We ran PBEsol on r²SCAN+rVV10 geometries on Al/F co-doped SrTiO3 perovskite (1 Al replacing Ti and 1 F replacing O per 8 f.u.) (lowest arrangement found, stress-free, space group P1, pseudocubic axes a ≤ b ≤ c) (remark: this method missed its lab check; its symmetry isn't settled) and found that its ε∞,aa is 5.82, its high-frequency dielectric constant along b is 5.82 and its cc component of the high-frequency dielectric tensor ε∞ is 5.63.
We ran GGA-PBEsol on La/N co-doped CaTiO3 perovskite (1 La replacing Ca and 1 N replacing O per 8 f.u.) (lowest arrangement found, stress-free, space group P1, pseudocubic axes a ≤ b ≤ c) (remark: the same calculation in PBEsol on the r2SCAN+rVV10 structure missed its lab check) and found that its ε∞,aa is 6.32, its high-frequency dielectric constant along b is 6.31 and its cc component of the high-frequency dielectric tensor ε∞ is 6.66.
We ran LDA on anatase TiO2 with 2 Zn for Ti and 4 Ta for Ti in 12 formula units (lowest arrangement found, stress-free, space group P-1, the ideal anatase cell's axes a ≤ b) (remark: the same calculation in PBEsol on the r2SCAN+rVV10 structure missed its lab check) and found that its ε∞,aa is 5.93, its high-frequency dielectric constant along b is 5.94 and its cc component of the high-frequency dielectric tensor ε∞ is 5.41.
When rutile TiO2 codoped with 1 Y_Ti and 1 P_Ti per 8 f.u. (lowest arrangement found, stress-free, space group P1, the ideal rutile cell's axes a ≤ b) is calculated with r²SCAN+rVV10 (remark: not checked against measurements; from finite fields, so perhaps 2-3% low), the ε∞,aa is 4.90, the high-frequency dielectric constant along b is 5.14 and the cc component of the high-frequency dielectric tensor ε∞ is 5.74.
We ran LDA on Ruddlesden-Popper Sr2TiO4 with 2 K_Sr + 2 Ta_Ti in a supercell of 4 formula units (lowest arrangement found, stress-free, space group P4mm, the ideal Ruddlesden-Popper cell's axes a ≤ b) (remark: the same calculation in PBEsol on the r2SCAN+rVV10 structure missed its lab check; its symmetry isn't settled) and found that its ε∞,aa is 4.70, its high-frequency dielectric constant along b is 4.70 and its cc component of the high-frequency dielectric tensor ε∞ is 4.39.
When perovskite CaTiO3 with 1 Sn for Ti in 8 formula units (stress-free, space group P1, pseudocubic axes a ≤ b ≤ c) is calculated with LDA (remark: the same calculation in PBEsol on the r2SCAN+rVV10 structure missed its lab check), the ε∞,aa is 5.93, the high-frequency dielectric constant along b is 5.97 and the cc component of the high-frequency dielectric tensor ε∞ is 5.95.
When rutile TiO2 codoped with 1 Mg_Ti and 2 Sb_Ti per 8 f.u. (lowest arrangement found, stress-free, space group Imm2, the ideal rutile cell's axes a ≤ b) is calculated with LDA (remark: the same calculation in PBEsol on the r2SCAN+rVV10 structure missed its lab check), the ε∞,aa is 5.66, the high-frequency dielectric constant along b is 5.66 and the cc component of the high-frequency dielectric tensor ε∞ is 6.34.
When Ga-substituted rutile TiO2 with interstitial hydrogen (8-f.u. supercell, 2 Ga_Ti, 2 H_i) (lowest arrangement found, stress-free, space group P1, the ideal rutile cell's axes a ≤ b) is calculated with GGA-PBEsol (remark: the same calculation in PBEsol on the r2SCAN+rVV10 structure missed its lab check), the ε∞,aa is 5.83, the high-frequency dielectric constant along b is 5.89 and the cc component of the high-frequency dielectric tensor ε∞ is 6.92.
When rutile TiO2 with 1 Pb for Ti and 2 Ta for Ti in 8 formula units (lowest arrangement found, stress-free, space group Cm, the ideal rutile cell's axes a ≤ b) is calculated with PBEsol on r²SCAN+rVV10 geometries (remark: this method missed its lab check), the ε∞,aa is 5.77, the high-frequency dielectric constant along b is 5.77 and the cc component of the high-frequency dielectric tensor ε∞ is 6.99.
We ran GGA-PBEsol on an anatase-phase TiO2/SnO2 superlattice with (001) interfaces (3 and 1 cation planes in turn, stress-free, space group P-4m2, the ideal anatase cell's axes a ≤ b) (remark: the same calculation in PBEsol on the r2SCAN+rVV10 structure missed its lab check) and found that its ε∞,aa is 6.11, its high-frequency dielectric constant along b is 6.11 and its cc component of the high-frequency dielectric tensor ε∞ is 5.63.
When Sr- and O-deficient SrHfO3 perovskite (1 V_Sr and 1 V_O in 8 formula units) (lowest arrangement found, stress-free, space group Pm, pseudocubic axes a ≤ b ≤ c) is calculated with LDA (remark: the same calculation in PBEsol on the r2SCAN+rVV10 structure missed its lab check), the ε∞,aa is 4.33, the high-frequency dielectric constant along b is 4.37 and the cc component of the high-frequency dielectric tensor ε∞ is 4.23.
We ran PBEsol on r²SCAN+rVV10 geometries on Ruddlesden-Popper Ca3Hf2O7 (stress-free, space group Cmc21, the ideal Ruddlesden-Popper cell's axes a ≤ b) (remark: this method missed its lab check) and found that its ε∞,aa is 4.22, its high-frequency dielectric constant along b is 4.22 and its cc component of the high-frequency dielectric tensor ε∞ is 4.14.
When rutile TiO2 with 1 Mg for Ti and 2 F for O in 16 formula units (lowest arrangement found, stress-free, space group C2/m, the ideal rutile cell's axes a ≤ b) is calculated with PBEsol on r²SCAN+rVV10 geometries (remark: this method missed its lab check), the ε∞,aa is 6.61, the high-frequency dielectric constant along b is 6.61 and the cc component of the high-frequency dielectric tensor ε∞ is 8.02.
When Al-substituted rutile TiO2 with interstitial hydrogen (8-f.u. supercell, 1 Al_Ti, 1 H_i) (lowest arrangement found, (110) film clamped to the lattice of SnO2, space group P1, the ideal rutile cell's axes a ≤ b) is calculated with GGA-PBEsol (remark: the same calculation in PBEsol on the r2SCAN+rVV10 structure missed its lab check), the ε∞,aa is 6.07, the high-frequency dielectric constant along b is 5.90 and the cc component of the high-frequency dielectric tensor ε∞ is 6.26.
We ran GGA-PBEsol on a perovskite BaTiO3 supercell of 8 formula units with 2 Ti replaced by Al and 1 O removed (lowest arrangement found, stress-free, space group P4mm, pseudocubic axes a ≤ b ≤ c) (remark: the same calculation in PBEsol on the r2SCAN+rVV10 structure missed its lab check) and found that its ε∞,aa is 5.75, its high-frequency dielectric constant along b is 5.75 and its cc component of the high-frequency dielectric tensor ε∞ is 5.30.
When Ba-substituted perovskite SrTiO3 (4 Ba on Sr sites per 8 formula units) (one quasi-random cell, (001) film at +3% biaxial strain, space group Ama2, pseudocubic axes a ≤ b) is calculated with LDA (remark: the same calculation in PBEsol on the r2SCAN+rVV10 structure missed its lab check; for one orientation of the dopants), the ε∞,aa is 5.56, the high-frequency dielectric constant along b is 5.56 and the cc component of the high-frequency dielectric tensor ε∞ is 6.13.
When a (110) superlattice of rutile TiO2 and SnO2 (2 and 2 cation planes in turn, stress-free, space group P-1, the ideal rutile cell's axes a ≤ b) is calculated with LDA (remark: the same calculation in PBEsol on the r2SCAN+rVV10 structure missed its lab check), the ε∞,aa is 5.22, the high-frequency dielectric constant along b is 5.15 and the cc component of the high-frequency dielectric tensor ε∞ is 6.22.
When rutile TiO2 with 1 Sn for Ti in 8 formula units ((110) film clamped to the lattice of IrO2, space group P1, the ideal rutile cell's axes a ≤ b) is calculated with LDA (remark: the same calculation in PBEsol on the r2SCAN+rVV10 structure missed its lab check), the ε∞,aa is 7.11, the high-frequency dielectric constant along b is 7.10 and the cc component of the high-frequency dielectric tensor ε∞ is 7.85.
When rutile TiO2 with 1 La for Ti and 1 P for Ti in 8 formula units (lowest arrangement found, stress-free, space group P1, the ideal rutile cell's axes a ≤ b) is calculated with GGA-PBEsol (remark: the same calculation in PBEsol on the r2SCAN+rVV10 structure missed its lab check; the rutile cell is partly reconstructed), the ε∞,aa is 4.75, the high-frequency dielectric constant along b is 5.16 and the cc component of the high-frequency dielectric tensor ε∞ is 5.72.
When rutile TiO2 codoped with 1 N_O and 1 F_O per 8 f.u. (lowest arrangement found, stress-free, space group Cm, the ideal rutile cell's axes a ≤ b) is calculated with GGA-PBEsol (remark: the same calculation in PBEsol on the r2SCAN+rVV10 structure missed its lab check), the ε∞,aa is 7.07, the high-frequency dielectric constant along b is 7.07 and the cc component of the high-frequency dielectric tensor ε∞ is 8.21.
We ran PBEsol on r²SCAN+rVV10 geometries on MgO in the rock-salt structure with Be occupying 4 of the 16 Mg sites in the cell (one quasi-random cell, (111) film clamped to the lattice of NbN, space group P1, pseudocubic axes a ≤ b ≤ c) (remark: this method missed its lab check; the rock-salt cell is probably only metastable; the rock-salt cell is far from its ideal form; for one orientation of the dopants) and found that its ε∞,aa is 3.00, its high-frequency dielectric constant along b is 3.03 and its cc component of the high-frequency dielectric tensor ε∞ is 3.12.
We ran GGA-PBEsol on Al-doped anatase TiO2 with 4 Al substituting for Ti and 2 oxygen vacancies per 8 formula units (lowest arrangement found, stress-free, space group P1, the ideal anatase cell's axes a ≤ b) (remark: the same calculation in PBEsol on the r2SCAN+rVV10 structure missed its lab check; the anatase cell is probably only metastable; the anatase cell is partly reconstructed) and found that its ε∞,aa is 4.11, its high-frequency dielectric constant along b is 4.17 and its cc component of the high-frequency dielectric tensor ε∞ is 4.60.
When TiO2:Mg (rutile, 1 Mg_Ti + 1 V_O in 8 f.u.) (lowest arrangement found, (101) film clamped to the lattice of SnO2, space group P1, the ideal rutile cell's axes) is calculated with GGA-PBEsol (remark: the same calculation in PBEsol on the r2SCAN+rVV10 structure missed its lab check; for one orientation of the dopants), the ε∞,aa is 5.55, the high-frequency dielectric constant along b is 5.47 and the cc component of the high-frequency dielectric tensor ε∞ is 6.54.
When anatase (TiO2)_16 containing 1 substitutional Zr at Ti positions (stress-free, space group P-4m2, the ideal anatase cell's axes a ≤ b) is calculated with PBEsol on r²SCAN+rVV10 geometries (remark: this method missed its lab check), the ε∞,aa is 6.71, the high-frequency dielectric constant along b is 6.71 and the cc component of the high-frequency dielectric tensor ε∞ is 6.12.
We ran PBEsol on r²SCAN+rVV10 geometries on perovskite SrTiO3 with 3 La for Sr and 3 Al for Ti in 8 formula units (one quasi-random cell, stress-free, space group P1, pseudocubic axes a ≤ b ≤ c) (remark: this method missed its lab check) and found that its ε∞,aa is 5.53, its high-frequency dielectric constant along b is 5.60 and its cc component of the high-frequency dielectric tensor ε∞ is 5.49.
We ran GGA-PBEsol on Ta/N co-doped SrHfO3 perovskite (1 Ta replacing Hf and 1 N replacing O per 8 f.u.) (lowest arrangement found, stress-free, space group P1, pseudocubic axes a ≤ b ≤ c) (remark: the same calculation in PBEsol on the r2SCAN+rVV10 structure missed its lab check) and found that its ε∞,aa is 4.57, its high-frequency dielectric constant along b is 4.59 and its cc component of the high-frequency dielectric tensor ε∞ is 4.77.
We ran LDA on Ruddlesden-Popper Ca3Sn2O7 (stress-free, space group Cmc21, the ideal Ruddlesden-Popper cell's axes a ≤ b) (remark: the same calculation in PBEsol on the r2SCAN+rVV10 structure missed its lab check) and found that its ε∞,aa is 4.11, its high-frequency dielectric constant along b is 4.11 and its cc component of the high-frequency dielectric tensor ε∞ is 4.02.
We ran GGA-PBEsol on perovskite-type SrTiO3 ((110) film clamped to the lattice of CaRuO3, space group Imm2, pseudocubic axes a ≤ b) (remark: the same calculation in PBEsol on the r2SCAN+rVV10 structure missed its lab check) and found that its ε∞,aa is 6.26, its high-frequency dielectric constant along b is 6.26 and its cc component of the high-frequency dielectric tensor ε∞ is 6.30.
When SrHfO3 (perovskite, 8 f.u.) with 1 Y-for-Hf and 1 Ta-for-Hf substitutions (lowest arrangement found, stress-free, space group P-1, pseudocubic axes a ≤ b ≤ c) is calculated with GGA-PBEsol (remark: the same calculation in PBEsol on the r2SCAN+rVV10 structure missed its lab check), the ε∞,aa is 4.44, the high-frequency dielectric constant along b is 4.46 and the cc component of the high-frequency dielectric tensor ε∞ is 4.47.
We ran GGA-PBEsol on an anatase cell of 16 TiO2 units with aluminum replacing 1 of the titanium atoms and 1 Li in the interstices (lowest arrangement found, stress-free, space group C2, the ideal anatase cell's axes a ≤ b) (remark: the same calculation in PBEsol on the r2SCAN+rVV10 structure missed its lab check) and found that its ε∞,aa is 6.54, its high-frequency dielectric constant along b is 6.54 and its cc component of the high-frequency dielectric tensor ε∞ is 6.01.
When anatase TiO2 co-doped with 2 La and 1 W on Ti sites per 8 formula units (lowest arrangement found, stress-free, space group P1, the ideal anatase cell's axes a ≤ b) is calculated with PBEsol on r²SCAN+rVV10 geometries (remark: this method missed its lab check; the anatase cell is probably only metastable; the anatase cell is partly reconstructed), the ε∞,aa is 5.28, the high-frequency dielectric constant along b is 5.48 and the cc component of the high-frequency dielectric tensor ε∞ is 4.89.
When perovskite-type LaLuO3 ((001) film at -2% biaxial strain, space group P21/m, pseudocubic axes a ≤ b) is calculated with LDA (remark: the same calculation in PBEsol on the r2SCAN+rVV10 structure missed its lab check), the ε∞,aa is 4.75, the high-frequency dielectric constant along b is 4.54 and the cc component of the high-frequency dielectric tensor ε∞ is 4.79.